Calculated properties

Calculations on CaMg<sub>7</sub>Cd<sub>8</sub>Te<sub>4</sub>Se<sub>12</sub> (space group P1, triclinic) with HSEsol yield a calculated VBM–CBM gap of 2.31 eV.
Calculations on Li4CuAgGe2 (space group R-3m) with r2SCAN+rVV10 yield a ρ of 5.10 g/cc, an energy relative to competing phases of 17 meV atom⁻¹, a cohesive energy per atom of 3.04 eV/atom and a DOS at E<sub>F</sub> of 0.14 per eV per atom.
With r²SCAN, we obtain for La<sub>2</sub>Ni<sub>2</sub>Cd (space group Cmmm, orthorhombic) a ρ of 7.33 g/cc, an energy relative to competing phases of -12 meV atom⁻¹, a cohesive energy per atom of 3.99 eV/atom and a DOS at E<sub>F</sub> of 0.72 per eV per atom.
Calculations on AgHf7O16 (space group P1) with PBE0 yield a calculated VBM–CBM gap of 2.98 eV.